initially clean rutile TiO2(110) with 2.6 adsorbed HCl molecules per nm², 1.15 nm² supercell by r²SCAN+rVV10 (remark: from a provisional projection; sensitive to the slab's thickness) => mean ICOHP in the starting surface of the oxygen–titanium back bonds that remain intact, surface O subsequently bonded to 1 added H -6.06 eV, mean ICOHP per intact O–Ti back bond in the modified surface, surface O carrying 1 added H -3.69 eV